Calculated properties

## NaCl-type Al0.83Sc0.17N with Lu substituting 2.08% of the cations, σ = 0, single SQS configuration, Al39Sc8LuN48
DFT-PBEsol results
remark: the same calculation in r2SCAN+rVV10 missed its lab check
energy above the wurtzite phase: 125.4 meV per formula unit

## In-doped layered hexagonal Al0.83Sc0.17N (16.7% of cation sites, layers held flat), σ = 0, single SQS configuration, Al32Sc8In8N48
DFT (LDA) results
remark: not checked against measurements
energy above the wurtzite phase: 181.2 meV per formula unit

## Al0.75Sc0.25N:Be,O (rock salt, Be cation fraction 4.17%, O anion fraction 4.17%), σ = 0, single SQS configuration, Al34Sc12Be2N46O2
DFT (LDA) results
remark: the same calculation in r2SCAN+rVV10 missed its lab check
energy above the wurtzite phase: 70.4 meV per formula unit

## rock salt AlN with Mg on 25% of the cation sites and Si on 25% of the cation sites, stress-free, one quasi-random Al24Mg12Si12N48 cell
DFT (r2SCAN) results
remark: the same calculation in r2SCAN+rVV10 missed its lab check
energy above the wurtzite phase: 378.4 meV per formula unit

## cubic (zinc blende) Al0.75Sc0.25N with 2.08% cation substitution by Zn and 2.08% anion substitution by O, σ = 0, single SQS configuration, Al35Sc12ZnN47O
DFT (r2SCAN) results
remark: not checked against measurements
energy above the wurtzite phase: 98.4 meV per formula unit

## Sc-doped layered hexagonal GaN (37.5% of cation sites, layers held flat), σ = 0, single SQS configuration, Ga30Sc18N48
DFT-PBEsol results
remark: not checked against measurements
energy above the wurtzite phase: 148.9 meV per formula unit

## rock salt AlN with Y on 25% of the cation sites, stress-free, one quasi-random Al36Y12N48 cell
r2SCAN+rVV10 results
remark: this method missed its lab check
energy above the wurtzite phase: 345.0 meV per formula unit

## In-doped layered hexagonal GaN (50% of cation sites, layers held flat), σ = 0, single SQS configuration, Ga24In24N48
DFT (r2SCAN) results
remark: not checked against measurements
energy above the wurtzite phase: 379.8 meV per formula unit

## Y-doped layered hexagonal Al0.83Sc0.17N (2.08% of cation sites, layers held flat), σ = 0, single SQS configuration, Al39Sc8YN48
r2SCAN+rVV10 results
remark: not checked against measurements
energy above the wurtzite phase: 146.7 meV per formula unit

## zinc blende AlN doped with 50% Sc on the cation sites, σ = 0, single SQS configuration, Al24Sc24N48
DFT-PBEsol results
remark: not checked against measurements
energy above the wurtzite phase: 67.1 meV per formula unit

## layered hexagonal (held flat) AlN with Gd on 25% of the cation sites, stress-free, one quasi-random Al36Gd12N48 cell
HSE06 on r2SCAN+rVV10 geometries results
remark: not checked against measurements
energy above the wurtzite phase: 272.7 meV per formula unit

## NaCl-type Al0.67Sc0.33N with 2.08% Mg and 2.08% Ti substitution on the cation sublattice, σ = 0, single SQS configuration, Al30Sc16TiMgN48
DFT-PBEsol results
remark: the same calculation in r2SCAN+rVV10 missed its lab check
energy above the wurtzite phase: 12.8 meV per formula unit

## Zn/Ta co-substituted GaN in the layered hexagonal phase, kept flat, with cation-site fractions of 33.3% and 16.7%, respectively, σ = 0, single SQS configuration, Ga24Zn16Ta8N48
HSE06 on r2SCAN+rVV10 geometries results
remark: not checked against measurements
energy above the wurtzite phase: 212.1 meV per formula unit

## zinc blende GaN doped with 16.7% Sc on the cation sites, σ = 0, single SQS configuration, Ga40Sc8N48
DFT (r2SCAN) results
remark: not checked against measurements
energy above the wurtzite phase: 34.4 meV per formula unit

## NaCl-type AlN with 33.3% Zn and 16.7% Ta substitution on the cation sublattice, σ = 0, single SQS configuration, Al24Zn16Ta8N48
DFT (LDA) results
remark: the same calculation in r2SCAN+rVV10 missed its lab check
energy above the wurtzite phase: 207.4 meV per formula unit

## Ti-doped rocksalt Al0.75Sc0.25N with Ti on 18.8% of cation sites and charge-compensating cation vacancies on 6.25%, σ = 0, single SQS configuration, Al24Sc12Ti9N48
DFT (r2SCAN) results
remark: the same calculation in r2SCAN+rVV10 missed its lab check
energy above the wurtzite phase: 16.0 meV per formula unit

## layered hexagonal (held flat) Zn0.67Mg0.33O with Y on 4.17% of the cation sites and compensating vacancies on 2.08% of the cation sites, stress-free, one quasi-random Zn29Mg16Y2O48 cell
DFT (LDA) results
remark: not checked against measurements
energy above the wurtzite phase: 24.8 meV per formula unit

## Hf-substituted Al0.75Sc0.25N in the zinc blende structure, 18.8% of cation sites, charge-balanced by empty cation sites (6.25% of cation sites), σ = 0, single SQS configuration, Al24Sc12Hf9N48
r2SCAN+rVV10 results
remark: not checked against measurements
energy above the wurtzite phase: 154.3 meV per formula unit

## zinc blende Al0.67Sc0.33N doped with 2.08% B on the cation sites, σ = 0, single SQS configuration, Al31Sc16BN48
DFT (LDA) results
remark: not checked against measurements
energy above the wurtzite phase: 106.9 meV per formula unit

## cubic (zinc blende) Al0.67Sc0.33N with 4.17% cation substitution by Mg and 4.17% anion substitution by O, σ = 0, single SQS configuration, Al30Sc16Mg2N46O2
DFT-PBEsol results
remark: not checked against measurements
energy above the wurtzite phase: 108.4 meV per formula unit

## zb-GaN:Ca,Hf with Ca on 4.17% and Hf on 4.17% of cation sites, σ = 0, single SQS configuration, Ga44Ca2Hf2N48
r2SCAN+rVV10 results
remark: not checked against measurements
energy above the wurtzite phase: 34.2 meV per formula unit

## In-doped layered hexagonal Al0.83Sc0.17N (8.33% of cation sites, layers held flat), σ = 0, single SQS configuration, Al36Sc8In4N48
r2SCAN+rVV10 results
remark: not checked against measurements
energy above the wurtzite phase: 183.0 meV per formula unit

## rock salt GaN with Zn on 4.17% of the cation sites and O on 4.17% of the anion sites, stress-free, one quasi-random Ga46Zn2N46O2 cell
DFT-PBEsol results
remark: the same calculation in r2SCAN+rVV10 missed its lab check
energy above the wurtzite phase: 820.5 meV per formula unit

## NaCl-type Al0.67Sc0.33N with Gd substituting 12.5% of the cations, σ = 0, single SQS configuration, Al26Sc16Gd6N48
DFT (LDA) results
remark: the same calculation in r2SCAN+rVV10 missed its lab check
energy above the wurtzite phase: 81.2 meV per formula unit

## layered hexagonal (held flat) Ga0.75Sc0.25N with Al on 16.7% of the cation sites, stress-free, one quasi-random Ga28Sc12Al8N48 cell
DFT-PBEsol results
remark: not checked against measurements
energy above the wurtzite phase: 213.1 meV per formula unit

## zinc blende Al0.83Sc0.17N with Ga on 8.33% of the cation sites, stress-free, one quasi-random Al36Sc8Ga4N48 cell
DFT (LDA) results
remark: not checked against measurements
energy above the wurtzite phase: 65.2 meV per formula unit

## In-doped layered hexagonal Ga0.75Sc0.25N (8.33% of cation sites, layers held flat), σ = 0, single SQS configuration, Ga32Sc12In4N48
HSE06 on r2SCAN+rVV10 geometries results
remark: not checked against measurements
energy above the wurtzite phase: 269.4 meV per formula unit

## layered hexagonal ZnO (layers constrained to be planar) with 50% of the cations replaced by Mg atoms that fill adjacent basal planes one after another, supercell of Zn24Mg24O48, σ_ij = 0 for all components
r2SCAN+rVV10 results
remark: not checked against measurements
energy above the wurtzite phase: 1.7 meV per formula unit

## Ca-doped layered hexagonal ZnO (50% of cation sites, layers held flat), σ = 0, single SQS configuration, Zn24Ca24O48
DFT (r2SCAN) results
remark: not checked against measurements
energy above the wurtzite phase: 27.2 meV per formula unit

## zinc blende GaN doped with 16.7% Gd on the cation sites, σ = 0, single SQS configuration, Ga40Gd8N48
DFT (r2SCAN) results
remark: not checked against measurements
energy above the wurtzite phase: 45.0 meV per formula unit

## NaCl-type AlN with B substituting 2.08% of the cations, σ = 0, single SQS configuration, Al47BN48
DFT (r2SCAN) results
remark: the same calculation in r2SCAN+rVV10 missed its lab check
energy above the wurtzite phase: 365.0 meV per formula unit

## rock salt Ga0.75Sc0.25N with O on 6.25% of the anion sites and compensating vacancies on 2.08% of the cation sites, stress-free, one quasi-random Ga35Sc12N45O3 cell
DFT (r2SCAN) results
remark: the same calculation in r2SCAN+rVV10 missed its lab check
energy above the wurtzite phase: 478.8 meV per formula unit